Formula & Symmetry & Case & Method & Result \\
\hline
WC-type molybdenum phosphide & - & -1% biaxial strain in the (0001) plane & DFT-r2SCAN & density of states within about 0.2 eV of the Fermi level 0.351 states/eV per atom; mean Fermi velocity 6.726 10⁵ m/s; energy relative to the unstrained cell 3.757 meV/atom; mean in-plane stress, positive in tension -4.181 GPa \\
Sb4Ga4P5As3 & Cm & - & DFT-PBEsol & calculated band gap 0.00 eV \\
NbHfSrBaO6 & Pmmm & - & SevenNet-0 (machine-learned potential) & energy of formation -3.07 eV/atom \\
GeSi2C3 & P63mc & -2.4% biaxial strain in the (11-20) plane & GFN1-xTB (tight binding) & mean electron mass 0.61 m_e \\